Simulation summary

1. Ni substituting on the W site at the (211) twin interface in C11b-type WSi2, substituting for W 1.6 Å from the boundary plane, one solute atom per 0.85 nm²: r2SCAN meta-GGA (remark: not checked against measurements) energy of the segregated solute minus that of the solute on a substitutional site in bulk WSi2 -0.87 eV
2. amorphous InGaO_x (In/Ga = 3/1), O atom (of a hydroxyl; neighbours In at 2.23 Å (which has 6 O), In at 2.24 Å (5 O), In at 2.35 Å (6 O); H at 1.027 Å; 1.03 Å from the defect) at interstitial H (charge -1; as a hydroxyl; nearest metals In at 2.3 Å, In at 2.4 Å, In at 2.7 Å, In at 2.9 Å and In at 2.9 Å): HSE06 ΔSCF on r²SCAN geometries (remark: a learned potential made the glass; metals trap two of the electrons, and in HSE06 such forms are almost never as stable as charge +1; without the cell's charged background, about 0.2 eV higher per unit of positive charge) O 1s core-level shift (CLS) from the mean O binding energy in the pristine film 0.62 eV
3. monoclinic zirconium dioxide (space group P21/c, no. 14), substitutional tungsten impurity at the zirconium site, charge 0, spin 1, about C1 symmetry, nucleus: Zr with 7 O at 2.05 to 2.28 Å, 3.44 Å from the atom with the most spin: HSE06 hybrid DFT (remark: hardly checked against measurements for such a metal; the isotropic part is numerically unsure by about 3 MHz; the isotropic part lacks core polarization) zirconium-91 principal hyperfine coupling (smallest in magnitude) -4.20 MHz, ⁹¹Zr hyperfine interaction tensor eigenvalue of second-largest magnitude -4.82 MHz, zirconium-91 principal hyperfine coupling (largest in magnitude) -5.62 MHz
4. otherwise clean InN(10-10), reaction Ga(CH3)2* → GaCH3* + CH3* (decomposition of an adsorbed fragment; the group's CH3 moves to a surface In atom that is three or more bonds from its site, and its Ga atom bonds to a surface N atom that is two bonds from its site) at two bonded surface atoms (In-H and N-Ga(CH3)2), 1.61 nm² cell: rev-vdW-DF2//r²SCAN+rVV10 (remark: not checked against measurements) energy of reaction -0.07 eV, E_rxn to the product, at the best site located -0.68 eV